Calculated properties

individual Bi adatom at the Rh(111) B-step with triangular microfacets by r²SCAN+rVV10 (remark: the slab's magnetism may be an artefact) -> energy at the lower step edge relative to the terrace -0.684 eV
single Al adatom at a close-packed step of Au(100) by DFT (PBEsol) -> energy at the lower step edge relative to the terrace -0.092 eV
single Sb adatom at a type-A step edge (square microfacet) of Zn(0001) by RPBE -> energy at the lower step edge relative to the terrace -0.814 eV
single Pt adatom at a close-packed step of Nb(110) by DFT (PBEsol) -> energy at the lower step edge relative to the terrace -0.600 eV